HfZrSe2Te2, free-standing 2D crystal, uniaxial ε = +6% along the shortest lattice translation by PET-MAD-S 1.6 (machine-learned potential) → E(ε) − E(0) 24.38 meV per atom, σ_2D (uniaxial, tensile positive) 2.842 N/m
wurtzite ZnS (space group P6_3mc), (0001) plane strained biaxially by -1.5%, remaining dimensions unchanged by PBEsol+D3(BJ) → E(ε) − E(0) 6.122 meV per atom, mean in-plane normal stress in the tension-positive convention -3.160 GPa
Ge5Si (space group Imm2), biaxial ε_∥ = +1%, (001) plane by DFT-r2SCAN → E(ε) − E(0) 1.824 meV per atom, mean in-plane normal stress in the tension-positive convention 1.463 GPa
TiVO4 (space group Pnc2), biaxial ε_∥ = -1.2%, (100) plane by MACE-MPA-0 (machine-learned potential) → E(ε) − E(0) 2.880 meV per atom, mean in-plane normal stress in the tension-positive convention -3.743 GPa